DFT results

formula & space group & functional & remark & energy of mixing from ZrTi3O8 and ZrTi3S8 in the Cmmm structure [meV/atom] \\
\hline
ZrTi3S6O2 & Amm2 & DFT-PBE & doubtful: the cell and its end members may not have kept one structure & 82.04 \\